Calculated properties

At the DFT-HSE06 level, Na4CuF6 [P-1, #2] shows a largest atomic magnetic moment of 0.81 μB, a magnetisation μ0M of 0.08 T and a min(E_non-FM) − EFM of 0.0 meV per magnetic atom.